Calculated properties

formula  space group  method  elastic shear modulus [GPa]  Young modulus [GPa]  Poisson's coefficient ν  mass density [g/cm³]  modulus of hydrostatic compression [GPa]  universal anisotropy factor AU
CaLa3Pd4 intermetallic  Im-3m  r2SCAN  20.4  55.8  0.37  7.67  71.7  0.37
C5H10N2O2  P21/c  r²SCAN+rVV10  6.1  16.2  0.32  1.33  14.8  8.7
Ag2CoCr2S6  C2/m  r2SCAN  18.4  50.3  0.36  4.44  55.1  15
La2Ni3AgSi4  P-4m2  r2SCAN  67.7  172  0.27  6.62  124  0.34
ZnGdPO  R-3m  r2SCAN  60.3  152  0.26  6.65  106  0.07
BaRhSn5 intermetallic  P4/mmm  r2SCAN  35.0  88.0  0.26  7.55  60.4  0.06
La3Cu4Au2 intermetallic  C2/m  r2SCAN  18.8  52.1  0.39  8.95  74.8  0.44
BaMgZn intermetallic  C2/m  r2SCAN  9.5  25.0  0.32  3.92  23.4  2.8
PdNi3Ti2HfAs4  Pm  r2SCAN  68.5  178  0.30  8.37  147  0.12
NbNi2B4 (niobium nickel boride)  Immm  r2SCAN  145  371  0.28  6.99  277  0.58
Ca4N2Te  Cmcm  r2SCAN  35.1  88.2  0.26  3.52  60.5  0.39
pyrochlore Sn2Eu2O7  -  r2SCAN  93.8  239  0.27  7.48  175  0.00
OsPrPO  P4/nmm  r2SCAN  56.6  147  0.30  9.14  118  1.2
FeHg3O2F6  R-3m  r²SCAN+U+rVV10  22.8  62.7  0.37  8.17  80.0  1.3
Ti5Ru  P4/mmm  r2SCAN  61.2  159  0.30  5.75  130  0.51
Sr2Ag4Zn3Al  P-4m2  r2SCAN  11.7  33.0  0.41  6.33  59.4  5.5